Crystal	Space group	Case	Method	Result
Ga$_2$MgSrZn	I$\bar{4}$m2	substitutional Li impurity at the Ga site, on 1 of 10 sublattice sites	HSE	ΔE$_{sub}$ 1.01 eV
Sc$_3$Se	Cmcm	(001)-oriented surface, 4.2 Å thin film	vdW-DF3-opt2	average DOS within approximately ±0.2 eV of the Fermi level 1.712 states/eV per atom
AsITe	P2$_1$/m	2D sheet, number of layers: 3	rVV10	energy of cleavage 0.36 J m-2
Cu$_2$HfSe$_3$	P$\bar{1}$	substitutional I impurity at the Se site (next to 3 Cu and 3 Hf), on 1 of 12 sublattice sites	r2SCAN+rVV10	ΔE$_{sub}$ 1.65 eV